Computed values

* rhombohedral PtPd4Se8 [R-3m, #166]: MS0 average DOS within approximately ±0.4 eV of the Fermi level 0.366 states/eV per atom
* ZrCo2Ni4, film with its surfaces parallel to the (101) planes, film thickness ~11 Å, plane indexed on the ordered lattice: DFT-r2SCAN WF 4.78 eV